Simulation summary

When perovskite CaTiO3 with 2 Na for Ca and 2 Ta for Ti in 8 formula units (one quasi-random cell, stress-free, space group P1, pseudocubic axes a ≤ b ≤ c) is calculated with LDA (remark: not checked against measurements; the perovskite cell's tilts and polarity may come from its cation order), the mean bond angle at the anions that join octahedra is 153.1 degrees and the largest deviation of a cell angle from 90° is 1.2 degrees.
When a perovskite CaTiO3 supercell of 8 formula units with 2 Ca replaced by Na and 1 O removed (lowest arrangement found, stress-free, space group P1, pseudocubic axes a ≤ b ≤ c) is calculated with PBEsol (remark: not checked against measurements; the perovskite cell's tilts and polarity may come from its cation order), the mean bond angle at the anions that join octahedra is 155.0 degrees and the largest deviation of a cell angle from 90° is 1.0 degrees.
We ran LDA on (Na, Nb) co-substituted perovskite CaTiO3 (1 Na on Ca sites and 1 Nb on Ti sites per 8 formula units) (one quasi-random cell, stress-free, space group P1, pseudocubic axes a ≤ b ≤ c) (remark: not checked against measurements; the perovskite cell's tilts and polarity may come from its cation order) and found that its mean bond angle at the anions that join octahedra is 153.0 degrees and its largest deviation of a cell angle from 90° is 1.2 degrees.